First-principles data

crystal & space group & case & theory & remark & result \\
\hline
solid MoF6 & - & molecular crystal, space group Pnma, 4 formula units per primitive cell & r2SCAN+rVV10//rev-vdW-DF2 & the same calculation in rev-vdW-DF2 missed its lab check on differences between like compounds; melting and decomposition are ignored; the volume may be wrong, to judge by measurements & log10 of the vapor pressure in Pa (-175 °C) -13.3; log10 of the vapor pressure in Pa (-125 °C) -4.2; log10 of the vapor pressure in Pa (-75 °C) 0.2; log10 of the vapor pressure in Pa (25 °C) 4.5; sublimation temperature at a vapor pressure of 1 Torr 232 K \\
Ge & Fd-3m & slip by 1/2[1-10] on (111), in the shuffle set, with 2×10²⁰ free holes per cm³ & HSE06 on r2SCAN geometries & not checked against measurements; the cell has little or no gap & unstable stacking fault energy (also relaxed sideways) 1526 mJ/m² \\
gas-phase dissociative ionization e⁻ + Cu(dmap)2 → Cu(dmap) + dmap⁺ (rearranged) + 2 e⁻ & - & dmap: 1-dimethylamino-2-propoxo & B2GP-PLYP-D3(BJ)//ωB97X-D3(BJ) & not checked against measurements & thermochemical threshold energy at 0 K 7.97 eV \\
Mo3Si & No. 223 & - & PBEsol on rescaled r2SCAN geometries & not checked against measurements & bulk ballistic conductance per area at 300 K (along [111]) 0.772 ×10¹⁵ S/m² \\
Pt5ZnAs & No. 123 & DFT-r2SCAN optimised crystal structure & r2SCAN + spin-orbit coupling + Boltzmann transport with a constant mean free path & the same calculation in r2SCAN missed its lab check & ordinary weak-field Hall coefficient at 295 K (negative if electron-like) (field along a) 7.95 ×10⁻¹⁰ m³/C; ordinary weak-field Hall coefficient at 295 K (negative if electron-like) (field along c) 2.71 ×10⁻¹⁰ m³/C; ordinary weak-field Hall coefficient at 295 K (negative if electron-like) (averaged over directions) 6.20 ×10⁻¹⁰ m³/C \\
(Gd, Ga)-codoped Hf0.5Zr0.5O2 in the antipolar Pbca structure (3.12% and 3.12% cation substitution, respectively, with compensating vacancies at 1.56% of O sites) & - & unstressed, disorder represented by a single Hf15Zr15GdGaO63 quasirandom cell & DFT-r2SCAN & not checked against measurements & shortest edge of the pseudocubic cell 5.036 Å; middle edge of the pseudocubic cell 5.095 Å; longest edge of the pseudocubic cell 5.247 Å \\
H2O_ads + O_ads → 2 OH_ads over CoSi2(111) with Si termination & - & - & r2SCAN+rVV10//rev-vdW-DF2 & the same calculation in rev-vdW-DF2 missed its lab check; no saddle, as the path falls straight to the products; the top lies below the separated reactants or products & energy of the proposed path's top above the separately adsorbed reactants -0.25 eV \\
OH-terminated amorphous HfO2 (6.7 OH nm⁻²) & - & C atom (bonded to 2 H, O and C) of intact adsorbed EtOH, surface coverage 0.84 nm⁻² & r2SCAN ΔSCF on r2SCAN+rVV10 geometries & its lab check passed, but had no case like this; one small patch, and a learned potential made the glass & core-level C 1s binding energy (from the vacuum level of the adsorbate-free surface, calibrated to one measured line) 291.41 eV \\
Ca/Ta co-substituted wurtzite AlN with cation-site fractions of 33.3% Ca and 16.7% Ta & - & unstressed, disorder represented by a single Al24Ca16Ta8N48 quasirandom cell & r2SCAN+rVV10 & - & mean Bader charge of Al 2.48 e; mean Bader charge of Ta 2.45 e; mean Bader charge of Ca 1.43 e; mean Bader charge of N -2.13 e \\
a-InGaZnO4 & - & O atom (bonded to 1 In and 3 Zn at 1.98 to 2.15 Å), quenched, defect-free, sample ID 8 & DFT-r2SCAN & such values missed their lab check; a learned potential made the glass & quadrupole coupling C_Q of ¹⁷O -2.48 MHz; field-gradient asymmetry η 0.44 \\
4H-SiC & No. 186 & interstitial Na atom, 4H polytype, charge state +1 & DFT-r2SCAN & - & distance from Na to C (the 3 nearest C) 2.09 Å; stretching force constant between Na and C (the 3 nearest C) 7.9 eV/Å²; distance from Na to Si (the 3 nearest Si) 2.18 Å; stretching force constant between Na and Si (the 3 nearest Si) 10.2 eV/Å²; distance from Na to C (the 4th to 6th nearest C) 2.37 Å; stretching force constant between Na and C (the 4th to 6th nearest C) 1.9 eV/Å² \\
gas-phase proton-transfer reaction RhH(CO)4 + HCl → RhCl(CO)4 + H2 & - & - & ωB97M-V on a saddle from the learned potential OrbMol-v2 & not checked against measurements; DFT didn't confirm this saddle & transition-state electronic energy relative to the separated reactants (singlet path) 138.9 kJ/mol \\
Ti-site-substituted SrTiO3 in the perovskite structure (1 Ce per 8 f.u.) & - & stress-free, space group R3, pseudocubic axes a ≤ b ≤ c, single domain at 0 K and fixed strain & DFT-PBEsol & the same calculation in r2SCAN+rVV10 missed its lab check; the cell is polar, so this may be a frozen ferroelectric's response; omits the quantum motion that keeps real SrTiO3 non-polar & permittivity between fields of ±1 MV/cm (along c) 52.5; polarization induced by 1 MV/cm (along c, in the stiffer sense) 3.76 μC/cm²; energy density stored at 1 MV/cm (along c, in the stiffer sense) 1.81 J/cm³; polarization induced by 1 MV/cm (along c, in the softer sense) 5.37 μC/cm²; energy density stored at 1 MV/cm (along c, in the softer sense) 2.91 J/cm³ \\
hydroxylated α-cristobalite SiO2(101) with 4.9 single silanols per nm² & - & reaction O-Si(nPr)Cl2* + H → O-Si(nPr)Cl* + HCl (ligand's removal by a hydrogen atom; following O-H* + Si(nPr)Cl3 → O-Si(nPr)Cl2* + HCl; the grafted Si is bonded to one O of the surface), 1.63 nm² surface cell & transition-state theory on ωB97M-V//r2SCAN+rVV10 with a CCSD(T) cluster correction & not checked against measurements & log10 of the rate of crossing the barrier in s⁻¹ (from the gas at 1 Torr, per free site, 100 °C) -8.4; log10 of the rate of crossing the barrier in s⁻¹ (from the gas at 1 Torr, per free site, 200 °C) -5.4; log10 of the rate of crossing the barrier in s⁻¹ (from the gas at 1 Torr, per free site, 300 °C) -3.5; log10 of the rate of crossing the barrier in s⁻¹ (from the gas at 1 Torr, per free site, 400 °C) -2.2 \\
InP & - & In-site Mn & DD-RSH-CAM & - & distance from the Mn atom to its nearest neighbour, P (charge 0) 2.48 Å; displacement of the Mn atom from the lattice site (charge 0) 0.04 Å; distance from the Mn atom to its nearest neighbour, P (charge -1) 2.49 Å; displacement of the Mn atom from the lattice site (charge -1) 0.05 Å \\
heavily bismuth-doped Si3Ge (P-4m2) with 4.17% silicon-site substitution (1.5×10²¹ cm⁻³) & - & ordered alloy, periodic array of neutral dopants, site beside 2 Si and 2 Ge, at the undoped r2SCAN lattice, site symmetry mm2, no spin-orbit coupling & HSE06 on r2SCAN geometries & this method missed its lab check; another form is close in energy, and other methods may prefer it & optical effective mass (undoped host with as many electrons in rigid bands) 0.446 m_e; unscreened plasma energy (undoped host with as many electrons in rigid bands) 2.16 eV \\
gaseous HfCp(OH)2⁻ & - & singlet, anion of: (cyclopentadienyl)dihydroxohafnium & ωB97X-D3(BJ) & - & zero-point energy 2.907 eV \\
the reaction CH3C(CH3)N* + O* → CH3C(CH2)N* + OH* on Mo(321) & - & - & r2SCAN+rVV10//rev-vdW-DF2 & the same calculation in rev-vdW-DF2 missed its lab check & activation barrier from the separately adsorbed reactants 1.12 eV \\
SiH2Cl2 adsorbed on Si-terminated C49-TiSi2(021) (axes a < c < b) & - & - & detailed balance with unit sticking on r2SCAN+rVV10//rev-vdW-DF2 & the same calculation in rev-vdW-DF2 missed its lab check on binding energies; some starts fell apart, so it may be short-lived & log10 of the desorption rate constant in s⁻¹ (200 °C) 12.7; log10 of the desorption rate constant in s⁻¹ (300 °C) 13.1; log10 of the desorption rate constant in s⁻¹ (400 °C) 13.3 \\
Si(100)-(2×1), with one F on each dimer atom & - & etch step (*Si)2(*SiF)Si• + COF2(g) → (*Si)2(*SiF)SiF + COF(g) (the dangling bond taking F from COF2), 1.18 nm² cell & HSE06-D3(BJ)//r2SCAN+rVV10 with a ωB97M-V cluster correction & r2SCAN+rVV10 missed its lab check on barriers; semilocal DFT tends to lower or remove radicals' barriers & activation barrier (from the adsorbed state) 1.61 eV; transition-state energy (relative to the separated reactants) 1.26 eV; reverse barrier (from the adsorbed products) 1.98 eV; overall barrier (largest rise from any state to a later one, desorption included) 1.61 eV \\
bare rutile-phase TiO2 (110) substrate & - & surface O atom (bonded to 2 Ti, and to Hf of the adsorbate; level with the adsorbate-free surface's top heavy atom; one of 2 alike) beside the adsorbed product of the step HfCl4 → HfCl3* + Cl*, surface coverage 0.87 nm⁻² & PBEsol ΔSCF on r2SCAN+rVV10 geometries & its lab check passed, but had no case like this; the product may have lower forms & core-level O 1s binding energy (from the vacuum level of the adsorbate-free surface, calibrated to one measured line) 536.01 eV; core-level O 1s binding-energy shift (relative to the substrate's own line) -0.11 eV \\
the second transition state in the aqueous cleavage of the Si-O bond of Si(CH=CH2)(OH)2-OSiH3 (a cluster model of a low-k film or a silane's monolayer) by F⁻ & - & 3 further explicit waters, etchant at 1 mol/L, associative path; at this point: Si-O breaks & ωB97M-V/SMD//B3LYP-D4 & - & Si-O Wiberg bond order (bond to the leaving group) 0.21; intrinsic atomic orbital charge on the central Si 1.84 e; intrinsic atomic orbital charge on the leaving O -1.03 e \\
Al(111) with 3.6 Cl/nm² on the terrace & - & etch step *AlCl2 + *Cl → AlCl3(g) (the Al is an adatom, and takes Cl from the terrace), 1.10 nm² surface cell & transition-state theory on RPBE//r2SCAN+rVV10 & not checked against measurements; the products lie above the transition state & log10 of the rate constant of crossing the barrier in s⁻¹ (25 °C) 11.2; log10 of the rate constant of crossing the barrier in s⁻¹ (250 °C) 11.8; log10 of the rate constant of crossing the barrier in s⁻¹ (600 °C) 12.1 \\
sinoite (Si2N2O) & - & Si-site Al, charge +1, spin 1, about C1 symmetry, nucleus: Al with 1 O at 1.67 Å and 3 N at 1.79 to 1.90 Å, part of the defect, 1.88 Å from the atom with the most spin & DFT-HSE06 & the isotropic part lacks core polarization & principal ²⁷Al hyperfine value (smallest in size) -23.0 MHz; principal ²⁷Al hyperfine value (middle in size) -23.2 MHz; principal ²⁷Al hyperfine value (largest in size) -24.3 MHz \\
gaseous TiCl2(NEt2) & - & name: dichloro(diethylamido)titanium & ωB97M-V//ωB97X-D3(BJ) & not checked against measurements & vertical ionization energy 7.83 eV; adiabatic ionization energy (the cation is rearranged) 7.43 eV; vertical electron affinity 0.79 eV; adiabatic electron affinity 1.36 eV; anion vertical detachment energy 1.78 eV \\
monoclinic ZrO2 & No. 14 & Zr-site Ge, charge +1, spin 1/2, about C1 symmetry, nucleus: O with 1 Ge at 1.88 Å and 2 Zr at 2.15 to 2.28 Å, 2.62 Å from the atom with the most spin & DD-PBE0 on HSE06 geometries & - & isotropic ¹⁷O hyperfine coupling a -2.90 MHz; axial ¹⁷O hyperfine coupling b (A∥ = a + 2b) -7.04 MHz; quadrupole coupling eQVzz/h of ¹⁷O -5.26 MHz; net spin on the atom (in its Voronoi cell) 0.038 electrons \\
HfSiO4 & I41/amd & vacancy of Si, charge -4, atom: Si with 6 O at 1.80 Å, part of the defect & PBEsol ΔSCF on r2SCAN geometries & such values missed their lab check; the frozen core may make Si's shifts 10 to 20% too large & core-level Si 2p binding-energy shift (relative to the perfect crystal) -1.12 eV \\
ionizing collision of an electron with a free MoCl2(OH) molecule producing MoCl(OH) + Cl⁺ + 2e & - & - & r2SCAN-D4//ωB97X-D3(BJ) & not checked against measurements & thermochemical threshold energy at 0 K 17.26 eV \\
isolated neutral Na–Ag atom pair & - & lowest electronic state found, unrestricted calculation & scalar-relativistic r2SCAN & - & expectation value of S² (0.5 Å apart) 2.08; expectation value of S² (0.6 Å apart) 2.02; expectation value of S² (0.7 Å apart) 2.07; expectation value of S² (0.8 Å apart) 2.05; expectation value of S² (0.9 Å apart) 2.02; expectation value of S² (1 Å apart) 2.00 \\
gallium zinc oxide (amorphous, 1 Ga per 1 Zn) & - & Ga atom (bonded to 4 O; 3.77 Å from the defect) at interstitial H (charge +1; as a hydroxyl; nearest metals Zn at 2.3 Å, Zn at 2.4 Å, Zn at 2.5 Å, Zn at 2.8 Å and Zn at 3.2 Å) & DFT-r2SCAN & not checked against measurements; a learned potential made the glass; without the cell's charged background, about 0.2 eV higher per unit of positive charge; with the core hole its sign may differ & initial-state Ga 1s binding-energy shift (relative to its element's mean in the defect-free film) 0.05 eV; initial-state Ga 1s binding-energy shift (relative to the same atom without the defect) 0.04 eV \\
gaseous SiH3(vinyl)⁺ & - & doublet, cation of: vinylsilane & ωB97X-D3(BJ) & - & largest H-Si-H angle 116 degrees \\
H interstitial close to the Si(001)/Si2N2O interface & - & 4.5 Å into the amorphous Si2N2O from interface 2, bonded to 1 N at charge +1, bonded to 2 Si at charge -1, Fermi level at the VBM of Si, against H2 molecules & DFT-r2SCAN & one site in one model; its depth differs with its charge; not checked against measurements & formation energy (charge +1) -1.04 eV \\